LiLa2YHfTiO9 (P-1) was studied in r2SCAN, where its total magnetic moment per atom equals 0.0 μ_B/atom. MgNiPd2 (P4/mmm, #123) was studied in r2SCAN, where its total magnetic moment per atom equals 0.0 μ_B/atom. Within PBEsol, TcMn6Os (P-6m2, #187) is found to have a total magnetic moment per atom of 0.0 μ_B/atom. Experimentally, Fe3Pt (Cu3Au (L1_2) type, ordered, Pm-3m) has a saturation moment per atom of 2.2 μB (extrapolated to 0 K, magnetization). Fe3Pt (Pm-3n, #223) was studied in r2SCAN, where its total magnetic moment per atom equals 2.3 μ_B/atom. ZnW2O6 (Pmn2_1, #31) was studied in r2SCAN+U, where its total magnetic moment per atom equals 0.0 μ_B/atom. Within r2SCAN, Ti3MoN5 (P-1, #2) is found to have a total magnetic moment per atom of 0.0 μ_B/atom. Within r2SCAN, MnFe5B3 (Cmcm, #63) is found to have a total magnetic moment per atom of 1.6 μ_B/atom. Within r2SCAN+rVV10, NdAlBi2 (P2_1/m, #11) (remark: 4f moments left out) is found to have a total magnetic moment per atom of 0.0 μ_B/atom. indium monoselenide (InSe) (C2/m, #12) was studied in r2SCAN+rVV10, where its total magnetic moment per atom equals 0.0 μ_B/atom. Co2HfSnO6 (I4_122, #98) was studied in r2SCAN+U+rVV10, where its total magnetic moment per atom equals 0.3 μ_B/atom. Ba3ZrO5 (P4/ncc, #130) was studied in r2SCAN, where its total magnetic moment per atom equals 0.0 μ_B/atom. Within r2SCAN, Sr2YAlO5 (Pbcn, #60) is found to have a total magnetic moment per atom of 0.0 μ_B/atom. Within r2SCAN, SrZnSnSe4 (Fdd2, #43) is found to have a total magnetic moment per atom of 0.0 μ_B/atom. Fe2O(PO4) (P4122) was studied in r2SCAN+U, where its total magnetic moment per atom equals 0.0 μ_B/atom. Within r2SCAN, Ba3RhAs3 (P6_3, #173) is found to have a total magnetic moment per atom of 0.0 μ_B/atom. Ti3SiO8 (C2/c, #15) was studied in r2SCAN+U, where its total magnetic moment per atom equals 0.0 μ_B/atom.